Computed values

Er_Ga in ordered Ga₀.₁₂₅Al₀.₈₇₅N (Cm, no. 8) (an ordered alloy) was studied in DD-RSH-CAM, where its highest thermodynamically stable charge state equals 1 e and its minimum stable charge q_min equals 0.00 e.

Ruᵢ in molybdenite (molybdenum(IV) sulfide) (P6₃/mmc, no. 194) was studied in r2SCAN+rVV10 with HSE06 band edges (remark: a lower state may be missing; a further charge may be stable), where its highest thermodynamically stable charge state equals 2 e.

B_Ge in diamond-cubic germanium was studied in r2SCAN with HSE06 band edges (remark: this method missed its lab check), where its highest thermodynamically stable charge state equals 0.00 e and its minimum stable charge q_min equals -1 e.

Within r2SCAN+rVV10 with HSE06 band edges, interstitial Ru in zinc-blende InP (F-43m) (remark: a lower state may be missing; a charge may not be stable) is found to have a highest thermodynamically stable charge state of 2 e.

Interstitial W in YAG (Y3Al5O12) (Ia-3d) was studied in HSE06 (remark: a lower state may be missing; a further charge may be stable; this method missed its lab check), where its highest thermodynamically stable charge state equals 6 e and its minimum stable charge q_min equals 0.00 e.

Within DD-RSH-CAM, interstitial Zn in GeSi3 (P-4m2) (an ordered alloy) (remark: a further charge may be stable; a charge may not be stable; a lower state may be missing; this method missed its lab check) is found to have a highest thermodynamically stable charge state of 2 e.

Within r2SCAN with HSE06 band edges, As on Ga's site in alpha-Ga2O3 (R-3c) (remark: a further charge may be stable) is found to have a highest thermodynamically stable charge state of 2 e and a minimum stable charge q_min of 0.00 e.

Within DD-RSH-CAM, Fᵢ in cubic scandium(III) oxide (Ia3̄, no. 206) (remark: a lower state may be missing; the guest may have taken a host atom's site; this method missed its lab check) is found to have a highest thermodynamically stable charge state of 3 e.